Computed values

Task: estimate the DFT (r2SCAN) result for YMn6Sn6 (Y166) (P6/mmm).
Answer: average Bader charge of Y 1.57 e, average Bader charge of Mn 0.31 e and average Bader charge of Sn -0.57 e

Q: What does r2SCAN+rVV10 give for ZrH2I6 (C2/c)?
A: The average Bader charge of Zr is 2.00 e, the average Bader charge of H is -0.02 e and the average Bader charge of I is -0.33 e.